Computed values

With optB86b-vdW, we obtain for Cd5SrP4 in P-3m1, no. 164 (remark: doubtful: it includes the strain energy of another functional's geometry) a formation energy of -0.29 eV atom⁻¹.